First-principles data

## C49 TiSi2 [Cmcm], neutral Va(Ti) defect, simulation box of 30 atoms
AM05 results
density of states within about 0.4 eV of the Fermi level: 0.287 states/eV per atom

## AlGaFe6 [P4/mmm]
r2SCAN meta-GGA results
density of states within about 0.4 eV of the Fermi level: 0.455 states/eV per atom
spin polarisation near the Fermi level: -44.03 %
largest spin moment on one atom: 2.587 μB

## Mo7Ta [R-3m], W(Mo) defect (site 2 of 4), 1 of 28 replaced
DFT (PBEsol) results
density of states within about 0.4 eV of the Fermi level: 0.530 states/eV per atom

## Pt6PdSn [P4/mmm], neutral Sn-on-Pt antisite (next to 4 Pd and 8 Pt), 32-atom cell
DFT (PBEsol) results
density of states within about 0.4 eV of the Fermi level: 0.893 states/eV per atom

## Al4Cu3Ti7 [P4mm], Sn(Al) defect (site 2 of 4), dopant: Sn, 25%
HSE06 hybrid DFT results
density of states within about 0.4 eV of the Fermi level: 0.704 states/eV per atom

## Hf2NbC3 [P-3m1], Zr substituting for Nb, 1 in 4
DFT-LDA results
density of states within about 0.4 eV of the Fermi level: 0.237 states/eV per atom

## Ba4CaTa3O12 [Im-3m], C substituting for O (next to 1 Ta), 4.17% C
DFT (PBEsol) results
density of states within about 0.4 eV of the Fermi level: 0.022 states/eV per atom

## La5Au [P4/mmm]
DFT (PBEsol) results
density of states within about 0.4 eV of the Fermi level: 1.332 states/eV per atom

## SnIr4Sr2Sb3 [P-4m2], neutral Va(Sr) defect, simulation box of 30 atoms
optB88-vdW results
density of states within about 0.4 eV of the Fermi level: 0.576 states/eV per atom

## ZnMg7 [P-6m2], neutral Va(Zn) defect, simulation box of 48 atoms
rVV10 results
remark: doubtful
density of states within about 0.4 eV of the Fermi level: 0.344 states/eV per atom

## Ni3BaGe2 [P6_3/mmc], In(Ge) defect, 1 of 12 replaced
r2SCAN meta-GGA results
density of states within about 0.4 eV of the Fermi level: 0.614 states/eV per atom

## MoCrY2CSi2 [Cm]
vdW-DF-cx results
density of states within about 0.4 eV of the Fermi level: 0.422 states/eV per atom

## InPdPt [C2/m]
mBEEF results
density of states within about 0.4 eV of the Fermi level: 0.364 states/eV per atom

## NiNa2H4 [I4/mmm], neutral Li(i) defect, simulation box of 35 atoms
DFT-LDA results
density of states within about 0.4 eV of the Fermi level: 0.165 states/eV per atom

## NiMoTi4 [P4/mmm]
HSE06 hybrid DFT results
density of states within about 0.4 eV of the Fermi level: 1.017 states/eV per atom

## Rh6BaSi4 [P-6m2], Ga(Si) defect (9-fold site), 1 of 12 replaced
HSE12s results
density of states within about 0.4 eV of the Fermi level: 0.276 states/eV per atom

## V2Nb3C2N3 [P3m1], neutral vanadium on the niobium site (site 3 of 3), simulation box of 40 atoms
vdW-DF-cx results
density of states within about 0.4 eV of the Fermi level: 0.560 states/eV per atom

## inverse Heusler Fe2CoSi [F-43m]
r2SCAN+rVV10 results
density of states within about 0.4 eV of the Fermi level: 0.515 states/eV per atom
spin polarisation near the Fermi level: -4.20 %
largest spin moment on one atom: 2.807 μB

## Ga2PdRhLa [P4/nmm]
DFT-LDA results
density of states within about 0.4 eV of the Fermi level: 0.564 states/eV per atom

## BiCu2O4 [C2/c], Te(Bi) defect, 1 of 4 replaced
r2SCAN meta-GGA results
density of states within about 0.4 eV of the Fermi level: 0.241 states/eV per atom
spin polarisation near the Fermi level: 42.39 %
net spin moment of the cell: 4.778 μB
largest spin moment on one atom: 0.577 μB

## SrNbO3 [R-3c], neutral Nb vacancy, 40-atom cell
MS-B86bl results
remark: doubtful
density of states within about 0.4 eV of the Fermi level: 0.132 states/eV per atom

## AuPt3Hf4 [Pm], Hg(Au) defect, 1 of 4 replaced
HSE06 hybrid DFT results
density of states within about 0.4 eV of the Fermi level: 0.452 states/eV per atom

## C15 ZrCr2 [Fd-3m], neutral Cr vacancy, 24-atom cell
LAK results
density of states within about 0.4 eV of the Fermi level: 0.996 states/eV per atom

## Hf10MoGe5 [Amm2], far pair
HSE06 hybrid DFT results
density of states within about 0.4 eV of the Fermi level: 0.500 states/eV per atom